Simulation summary

Calculations on a carbon-for-oxygen substitution neighboring a silicon-for-gallium substitution in beta-gallium oxide (0 charge state, on 3-fold oxygen and 4-fold gallium sites, in C1 symmetry) with HSE06 at r²SCAN's lattice yield a ⟨d(Si–O)⟩ over 3 O neighbors of the defect Si of 1.672 Å and a C-Si bond distance at the defect site of 1.774 Å.